Computed values

Task: estimate the PET-MAD-S 1.6+D3(BJ) (machine-learned potential) result for ZrSnS4 (P2/m) (at 1 GPa).
Answer: lowest zone-center optical phonon frequency (negative if imaginary) 61.75 cm-1

Task: estimate the DFT (PBE) result for Ca1 Cd2 Sb2 (P-3m1) (on the lattice of CaMn2Sb2) (remark: without LO-TO splitting).
Answer: maximum zone-center phonon frequency (no LO-TO splitting) 192 cm-1